We ran HSE06-D3//r²SCAN+rVV10 on HfI4 adsorbed at the bare (-111) face of monoclinic HfO2 (coverage 0.76 per nm², intact) (remark: not checked against measurements) and found that its adsorption energy (negative if bound) is -4.55 eV.